Formula  Space group  System  Method  Remark  Result
AgSc$_4$AlSe$_8$  P$\bar{4}$2m  +2.4% uniaxial strain along [100]  DFT-HSE06  -  calculated minimum direct band gap 2.596 eV; strain energy E$_s$ 0.881 meV/atom; uniaxial stress σ (positive in tension) 0.435 GPa
NbW$_3$Ni$_4$Ge$_4$  Pm  -0.75% biaxial strain in the (001) plane  DFT-HSE06  -  density of electronic states g(E) within roughly 0.4 eV on either side of the Fermi level 0.296 states/eV per atom; strain energy E$_s$ 1.636 meV/atom; average in-plane stress (tensile positive) -2.626 GPa
Cs$_2$RbKCd$_4$P$_4$  C2/m  -1% biaxial strain in the (010) plane  DFT-PBEsol  -  V/N 30 Å^3/atom
FeMoCo$_{16}$  C2/m  -  HISS  -  calculated band gap 0.0 eV
InGa4PSb4  I-4  -  evGW0@r2SCAN  -  calculated minimum direct band gap 1.025 eV
Mg$_3$Cd$_2$ZnTe$_6$  P$\bar{4}$m2  -  DFT (LDA)  doubtful: it includes the strain energy of another functional's geometry  enthalpy of formation -0.6 eV/atom
Mn$_3$CdO$_4$  Pmmm  on the lattice of Mg3CdO4  DFT-r2SCAN  -  calculated band gap 0.0 eV
C$_{12}$H$_{10}$Cl$_2$ZnN$_2$O$_4$  P$\bar{1}$  +1.5% uniaxial strain along [100]  DD-PBE0  -  calculated band gap 5.3 eV